compound	case	theory	remark	transition-state energy relative to that on the clean surface, both referenced to the gas phase [eV]
reaction Ru(cyclo[CCHCHCHCHCH])(chd)* → Ru(chd)* + cyclo[CCHCHCHCHCH]* on Ru(0001) precovered with 7.5 CO per nm²	1.59 nm² cell, chd: 1,3-cyclohexadiene	RPBE//rev-vdW-DF2	the clean surface's cell may differ in width	2.76
the reaction HCOOH* → COOH* + H* on Mo(110) precovered with 10.7 F per nm²	1.12 nm² cell	RPBE//rev-vdW-DF2	the layer has a lower arrangement that the search missed; the barrier may be too high, as the path starts above the reactants' lowest state; the layer rearranges into a higher form than its reference, and a lower one may exist	0.43